r²SCAN+D3(BJ) run on tellurium in P4/mmm finished: bulk elastic modulus = 58 GPa; vs expt.: Te (P3121): bulk modulus 23.3 GPa (298 K)
DFT-LDA run on rutile (titanium(IV) oxide) finished: bulk elastic modulus = 247 GPa; vs expt.: bulk modulus 206 GPa (rutile)